The (10-11) face of Cs6HgO2 in P-31m was studied in r2SCAN+rVV10, where its surface energy equals 0.15 J/m2.

Within r2SCAN meta-GGA, the (113) face of Ga2SbP in P-4m2 is found to have a surface energy of 0.65 J/m2.

The (110) face of BeGeN2 in Pna2_1 was studied in r2SCAN+U (remark: may be polar), where its surface energy equals 2.24 J/m2.

Within r2SCAN+rVV10, the (041) face of TaNbB in Cmcm is found to have a surface energy of 3.18 J/m2.